[PET-OMAD-S (machine-learned potential)] wurtzite BN (remark: doubtful: it includes the strain energy of another functional's geometry): energy relative to the P63/mmc phase = -16.57 meV/atom